Calculated properties

rock-salt NaCl (Fm-3m), +0.8% biaxial strain in the (110) plane by DFT (PBEsol) → minimum optical phonon frequency ω_min at the Γ point (imaginary modes negative) 155.6 1/cm, direction-averaged optical dielectric constant 2.559, isotropically averaged refractive index n(λ → ∞) 1.600; vs expt.: unstrained NaCl (Fm-3m): refractive index = 1.53 (yellow light); unstrained NaCl (cubic, Fm-3m): electronic permittivity = 2.25
triclinic ordered Lu2Se2.5S0.5 (No. 2) by PET-MAD-S 1.6 (machine-learned potential) → average volume per atom 26.0 Å³ per atom
Ca2CdO3 (Immm) by DFT (PBEsol) → average volume per atom 13.3 Å³ per atom
tetragonal Na2BeGeS4 (No. 82) by HLE17 → hole conductivity effective mass (directional harmonic mean) 0.858 mₑ
WMoSiGe3 (Cm), -1% uniaxial strain along [100] by MACE-MPA-0 (machine-learned potential) → minimum optical phonon frequency ω_min at the Γ point (imaginary modes negative) 124.0 1/cm
orthorhombic Zr3PdAu5Al3 (No. 44) by HSE03 → DOS within ~0.4 eV of E_F 0.254 states/eV per atom
monoclinic Pt3CdAg (No. 10) by DFT (PBEsol) → average bond length from Ag to its 12 closest atoms 2.820 Å, average bond length from Cd to its 12 closest atoms 2.820 Å
trigonal ZrTi2S3Se3 (No. 156) by HSE06+D3(BJ) (remark: doubtful: it includes the strain energy of another functional's geometry) → ΔH_f -1.50 eV atom⁻¹
Zr2Pd (Fmmm) by PBEsol+DMFT → calculated bandgap energy 0.00 eV
trigonal Al3BP3Sb (No. 156) by r2SCAN+SOC → DOS within ~0.2 eV of E_F 0.136 states/eV per atom
tetragonal Mg2ZrRh4In (No. 123) by DFT (PBEsol) (remark: without LO-TO splitting) → highest optical phonon frequency at Γ 318 1/cm
monoclinic Ta4NiIr7 (No. 12) by HSE06 hybrid DFT → DOS within ~0.4 eV of E_F 0.374 states/eV per atom, formation energy referenced to the Cmmm phases of TaIr2 and TaNi2 -10.16 meV/atom
ScGa2AlO6 (R-3) by HSE06 hybrid DFT → ΔH_f -2.60 eV atom⁻¹
tetragonal Ca3Ag2Si (No. 123), in the Ca3Ag2Ga lattice by r2SCAN meta-GGA → product of resistivity and electron mean free path along the c direction 27.52 10⁻¹⁶ Ω m²
TeSe3O12 (P2), +4.5% shear strain between [001] and [010] by BLYP → calculated bandgap energy 1.14 eV
VTaRh6 (P4/mmm) by DFT (PBEsol) → average volume per atom 13.7 Å³ per atom